Calculated properties

We ran DFT-PBEsol on tetragonal Al$_2$InN$_3$ (I-4m2) (biaxially strained by -4.5% in the (001) plane, cell otherwise fixed) and found that its electron effective mass m* is 0.25 m_e.
We ran DFT-PBEsol on MgO (magnesia) (3 GPa) and found that its electron effective mass m* is 0.35 m_e.
We ran DFT-PBEsol on MgAl2GeN4 (I-4) (on the lattice of MgGa2GeN4) and found that its electron effective mass m* is 0.25 m_e.
When cubic KCs$_3$F$_4$ (Pm-3m) is calculated with WC, the electron effective mass m* is 0.45 m_e.
When MgGeN2 (P3m1) (-1.5% biaxial strain in the (0001) plane) is calculated with DFT-r2SCAN, the electron effective mass m* is 0.18 m_e.
We ran DFT-r2SCAN on ZnO (zinc(II) oxide) (under biaxial strain of +2% in the (0001) plane) and found that its electron effective mass m* is 0.19 m_e. In the lab, unstrained ZnO (wurtzite, P63mc) shows an electron mass of 0.28 m_e (isotropic).
When trigonal SiS$_2$ (silicon disulfide) (P3$_2$21) is calculated with DFT (LDA), the electron effective mass m* is 0.50 m_e.
When GaAlN2 (R3m) (+1.6% biaxial strain in the (0001) plane, other dimensions held) is calculated with rev-vdW-DF2, the electron effective mass m* is 0.21 m_e.